Computed values

At the rev-vdW-DF2 on r2SCAN+rVV10 geometries level, one Mo atom on a substrate-free 1T-PtSe₂ single layer with an isolated Se vacancy in the upper atomic plane of Se (remark: not checked against measurements; from below, a trap on the path costs more to leave; assumes that the spin changes freely; this method shows no barrier at that structure) shows an energy barrier for penetration through the sheet from below, measured from the landing site of -0.05 eV.
At the HSE06+rVV10 on r2SCAN+rVV10 geometries level, lone gold atom on a free-standing one-layer 1T-HfS₂ membrane with two S vacancies, one in each face and as near each other as possible (remark: not checked against measurements; leaving the opening costs more) shows a through-sheet diffusion barrier from where the atom lands of 1.39 eV.
At the RPBE on r2SCAN+rVV10 geometries level, Pd adatom on free-standing 1H-WSe₂ monolayer with a WSe_3 vacancy cut from the upper face, one W removed with three of its Se neighbours (remark: not checked against measurements; leaving the opening costs more; this method shows no barrier at that structure) shows an energy barrier for penetration through the sheet from below, measured from the landing site of -0.02 eV.
At the RPBE on r2SCAN+rVV10 geometries level, one Pb atom on a free-standing h-BN monolayer with a four-atom vacancy (one B atom plus its three nearest neighbors removed) (remark: not checked against measurements; the path didn't fully converge; assumes that the spin changes freely) shows a through-sheet diffusion barrier from where the atom lands of 3.53 eV.
According to rev-vdW-DF2 on r2SCAN+rVV10 geometries, single Pt atom on freestanding pristine monolayer 1T-HfSe₂ (remark: not checked against measurements) has a through-sheet diffusion barrier from where the atom lands of 1.31 eV.
According to r2SCAN+rVV10, free-standing monolayer 1H-MoS₂ with one Re_Mo substitutional defect and one adsorbed Ir atom (remark: not checked against measurements) has a through-sheet diffusion barrier from where the atom lands of 3.35 eV.
According to RPBE on r2SCAN+rVV10 geometries, single Y atom on freestanding pristine monolayer 1T-PtS₂ (remark: not checked against measurements; a trap on the path costs more to leave) has a through-sheet diffusion barrier from where the atom lands of 1.05 eV.
According to rev-vdW-DF2 on r2SCAN+rVV10 geometries, Al adatom on free-standing 1H-MoS₂ monolayer with a MoS_3 vacancy cut from the upper face, one Mo removed with three of its S neighbours (remark: not checked against measurements; the top is a crossing of two electronic states; leaving the opening costs more; this method shows no barrier at that structure) has an energy barrier for penetration through the sheet from below, measured from the landing site of -0.04 eV.
According to r2SCAN+rVV10, one V atom on free-standing pristine monolayer 1H-MoSe2 (remark: not checked against measurements; the top is a crossing of two electronic states; a trap on the path costs more to leave; assumes that the spin changes freely) has a through-sheet diffusion barrier from where the atom lands of 1.22 eV.
At the RPBE on r2SCAN+rVV10 geometries level, one W atom on free-standing monolayer h-BN with a single N vacancy (remark: not checked against measurements; assumes that the spin changes freely; leaving the opening costs more) shows an activation energy for passing through the sheet from above, starting from the landing site of 2.74 eV and an energy barrier for penetration through the sheet from below, measured from the landing site of 2.74 eV.
According to rev-vdW-DF2 on r2SCAN+rVV10 geometries, one Sb atom on a free-standing h-BN monolayer with a four-atom vacancy (one B atom plus its three nearest neighbors removed) (remark: not checked against measurements) has a through-sheet diffusion barrier from where the atom lands of 2.57 eV.
At the RPBE on r2SCAN+rVV10 geometries level, single Na atom on freestanding 1H-WS₂ monolayer with an S divacancy formed by removing the top and bottom S atoms of one column (remark: not checked against measurements) shows a through-sheet diffusion barrier from where the atom lands of 7.75 eV.
According to HSE06+rVV10 on r2SCAN+rVV10 geometries, one aluminum atom on an unsupported, defect-free monolayer of 1H-MoSe₂ (remark: not checked against measurements) has a through-sheet diffusion barrier from where the atom lands of 1.76 eV.
At the HSE06+rVV10 on r2SCAN+rVV10 geometries level, individual In atom on free-standing graphene with a pore-6 defect (six atoms of one ring removed) and 6 O substitutionals on the rim sites (remark: not checked against measurements; leaving the opening costs more) shows a through-sheet diffusion barrier from where the atom lands of 0.00 eV.
According to rev-vdW-DF2 on r2SCAN+rVV10 geometries, one Ru atom on free-standing graphene with a trivacancy (remark: not checked against measurements; leaving the opening costs more) has a through-sheet diffusion barrier from where the atom lands of 0.51 eV.
According to rev-vdW-DF2 on r2SCAN+rVV10 geometries, one Cu atom on a free-standing graphene membrane with a H-terminated nanopore made by removing one six-membered ring, with 6 rim atoms bearing one H each (remark: not checked against measurements; the top is a crossing of two electronic states) has a through-sheet diffusion barrier from where the atom lands of 1.02 eV.
At the rev-vdW-DF2 on r2SCAN+rVV10 geometries level, one Zn atom on free-standing pristine monolayer 1H-MoS2 (remark: not checked against measurements) shows a through-sheet diffusion barrier from where the atom lands of 5.67 eV.
At the rev-vdW-DF2 on r2SCAN+rVV10 geometries level, single Ca atom on suspended 1H-MoS₂ monolayer with a 21.8° 5-7 tilt grain boundary having S-S bonds (remark: not checked against measurements) shows a through-sheet diffusion barrier from where the atom lands of 2.76 eV.
At the r2SCAN+rVV10 level, single-atom Y on a suspended graphene sheet with a 4O-substituted divacancy rim (remark: not checked against measurements; a trap on the path costs more to leave; leaving the opening costs more) shows a through-sheet diffusion barrier from where the atom lands of 1.06 eV.
According to rev-vdW-DF2 on r2SCAN+rVV10 geometries, Sc/GaS monolayer with one upper-face S monovacancy (one Sc atom, no substrate) (remark: not checked against measurements; a trap on the path costs more to leave; from below, a trap on the path costs more to leave; leaving the opening costs more) has an activation energy for passing through the sheet from above, starting from the landing site of 1.32 eV and an energy barrier for penetration through the sheet from below, measured from the landing site of 0.67 eV.
At the r2SCAN+rVV10 on rev-vdW-DF2 geometries level, one Bi atom on free-standing pristine monolayer 1H-TaS2 (remark: not checked against measurements; noisy, as this method makes the sheet falsely magnetic) shows a through-sheet diffusion barrier from where the atom lands of 5.94 eV.
According to r2SCAN+rVV10, one Pt atom on free-standing pristine monolayer h-BN, at 6% biaxial tension (remark: not checked against measurements) has a through-sheet diffusion barrier from where the atom lands of 3.54 eV.
At the RPBE on r2SCAN+rVV10 geometries level, one Na atom on a substrate-free 1T-PtSe₂ single layer with an isolated Se vacancy in the upper atomic plane of Se (remark: not checked against measurements) shows an activation energy for passing through the sheet from above, starting from the landing site of 2.76 eV and an energy barrier for penetration through the sheet from below, measured from the landing site of 2.40 eV.
At the RPBE on r2SCAN+rVV10 geometries level, single V atom on free-standing pristine h-BN monolayer (remark: not checked against measurements; assumes that the spin changes freely) shows a through-sheet diffusion barrier from where the atom lands of 4.61 eV.